DFT results

optB88-vdW gives cubic Na2YAuCl6 (Fm-3m) (at 6 GPa) a mean electron mass of 0.43 m_e.

GLLB-SC predicts that alpha-Al2O3 (R-3c) (-3.6% biaxial strain in the (0001) plane, other dimensions held) has a mean electron mass of 0.45 m_e.